Computed values

Calculations on rhombohedral Ga2 S3 (R3̄m) with r2SCAN+rVV10 yield a shear modulus of 27 GPa and a Young's modulus of 68 GPa. Calculations on tetragonal Cu15 S32 Sn8 Tl1 Zn8 (P4̄) with r2SCANh yield a net moment of 0.0 μB per atom. With r²SCAN, we obtain for Ti11Mo5N15 (P4mm) a bulk modulus of 307 GPa. With r²SCAN, we obtain for trigonal O9 Ru2 Sr4 (P321) a largest atomic moment of 1.42 μB, a magnetisation of 0.00 T and a lead of parallel spins over the best other order of -32 meV per magnetic atom. With r²SCAN, we obtain for monoclinic Cu1 Li9 Na2 O36 V12 (C2) an energy of formation of -2.5 eV per atom. With r2SCAN+rVV10, we obtain for monoclinic Cs2 Dy1 Lu1 S2 Se2 (Pm) a density of 5.81 g/cm³ and an energy above competing phases of 14 meV/atom. Calculations on tetragonal ordered K₂PdGe₀.₅Si₄.₅S₁₂ (P4/n) with r²SCAN yield a volume of 27 Å³ per atom. Calculations on triclinic O13 Sn3 Ta2 Zn2 (P1̄) with r²SCAN yield a shear modulus of 75 GPa and a Young's modulus of 198 GPa. With r²SCAN, we obtain for the (100) surface of Ac2Te2O7 (Fd-3m) (remark: perhaps lowered by a distortion) a surface energy of 0.3 J/m². Calculations on cubic Ag1 Na7 Te4 (P4̄3m) with HSE yield a computed band gap of 2.4 eV. With r2SCAN+rVV10, we obtain for cubic ordered Ba₀.₂₅Sr₀.₇₅TiO₃ (Im3̄m) a net moment of 0.0 μB per atom. Calculations on Ni2IrPt2 (R-3m) with r²SCAN yield a net moment of 0.0 μB per atom. Calculations on Na3Ga3SiSe8 (P4/nbm) with r2SCAN+rVV10 yield an energy above competing phases of 6 meV/atom. Calculations on rhombohedral Ho1 Te2 Tl1 (R3̄m) with r2SCAN+rVV10 (remark: 4f moments left out) yield a net moment of 0.0 μB per atom. Calculations on trigonal Al3 Cu1 Ni1 (P3̄m1) with r²SCAN yield a bulk modulus of 132 GPa. Calculations on P4S3 (Pnma) with r²SCAN yield an electronic permittivity by r2SCAN of 4.65.